Computed values

pristine β-Si3N4(0001), C atom (in C12H9Co2O6; bonded to 3 H and C; one of 3 alike) of reacted dicobalt hexacarbonyl tert-butylacetylene (split into C12H9Co2O6 (on N and Si) and H (on N)), adsorbed at an areal density of 0.67/nm² by PBEsol ΔSCF on r²SCAN+rVV10 geometries (remark: its lab check passed, but had no case like this; the surface is metastable, as it has a lower form; other products may be lower) => EB(C 1s) (adsorbate-free surface E_vac = 0, calibrated to one experimental line) 289.85 eV
α-cristobalite SiO2(101) surface with 4.9 F atoms per nm², one impact of a neutral 50 eV Ar atom, incident at 0° to the surface normal, trajectory 0.67 Å from F (height 0.9 Å above the top) and 1.21 Å from Si (depth 0.6 Å below the top), 0 K slab, snapshot at peak projectile force by r2SCAN (remark: not checked against measurements; one trajectory, not a mean) => potential energy V (zero for the slab at rest with the projectile far away) 16.09 eV
amorphous In-Ga-Zn oxide (In:Ga:Zn = 1:3:2), O atom (neighbours Ga at 1.85 Å (which has 4 O), Ga at 2.13 Å (5 O), In at 2.22 Å (4 O), In at 2.61 Å (4 O); 2.95 Å from the defect) at an O vacancy with one H 2.4 Å away (charge 0; as H on metal; the missing O was bonded to 2 In, 1 Ga and 1 Zn; the metals nearest to the vacant site are In at 2.0 Å, In at 2.1 Å, Ga at 2.2 Å, Zn at 2.5 Å and Zn at 3.6 Å) by LAK on r²SCAN geometries (remark: a learned potential made the glass; this form is never the stable one in HSE06) => s-orbital spin population in the atom's PAW sphere 0.015 electrons, atomic p spin population (PAW sphere) 0.068 electrons
Ga vacancy (V_Ga) near the heterojunction of pseudomorphic Al0.25Ga0.75N with GaN(0001), 4.2 Å into the Al0.25Ga0.75N from interface 1, the Ga face, (0001), of GaN against Al0.25Ga0.75N by HSE06 (remark: one site in one model; a metastable level; the defect moves or rebonds away from this site; this method missed its lab check) => Et − Ev (+3/+2), GaN 1.06 eV
α-AlF3(01-12) with one extra AlF3 formula unit, reaction Al(tfac)3* → Al(tfac)3(g) (tfac = trifluoroacetylacetonate) at the added Al atom (originally bonded to 5 F), 1.92 nm² supercell by HSE06-D3(BJ)//r²SCAN+rVV10 (remark: not checked against measurements; a state may be metastable) => desorption energy of the etching product 3.24 eV
tetragonal TiSrO3 in I4/mcm, No. 140, Ir_Ti, N↑ − N↓ equivalent to 3 μB at q = +2 and 2 μB at q = +1 by DD-r²SCAN + one-dimensional multiphonon theory with HSE06 coupling (remark: the carrier changes its orbital on the way; depends on the cell's size; may include a distortion of the host itself; from an extrapolated curve; other routes probably dominate; such values missed their lab check badly, and real capture can be far faster) => direct non-radiative multiphonon capture cross-section for electrons at 300 K, defect initially in charge state +2 8.6e-20 cm²
amorphous Al2O3/amorphous InGaZnO4 heterostructure, added N atom (bonded to 1 O at 1.48 Å, 1 Ga at 1.85 Å, 1 Al at 1.89 Å and 1 In at 2.24 Å; 0.4 Å into the amorphous InGaZnO4 from the interface) at an O vacancy with 2 N in place of 2 O beside it (charge +2; 0.8 Å into the amorphous InGaZnO4 from the interface) in a stack by r²SCAN ΔSCF on HSE06 geometries (remark: atoms' shifts narrowly missed their lab check; one small model of the interface; includes a wider rearrangement of the stack) => N 1s BE vs. amorphous InGaZnO4 VBM (calibrated to one measured line) 396.81 eV
amorphous indium-zinc oxide (1:2 In:Zn), O atom (bonded to 4 Zn; 2.97 Å from the defect) at an O vacancy holding one H (charge -1; as H on metal; the missing O was bonded to 2 In and 2 Zn; nearest metals Zn at 1.9 Å, In at 2.1 Å, Zn at 2.4 Å, In at 2.5 Å and Zn at 2.9 Å) by r2SCAN (remark: not checked against measurements; a learned potential made the glass; it may ionize in a larger cell; metals trap two of the electrons, and in HSE06 such forms are almost never as stable as charge +1; includes a lasting rearrangement of the glass; without the cell's charged background, about 0.2 eV higher per unit of positive charge; with the core hole its sign may differ) => O 1s binding energy shift in the initial-state approximation, relative to the O mean in the pristine film -0.08 eV, O 1s binding energy shift in the initial-state approximation, relative to the same atom without the defect 0.21 eV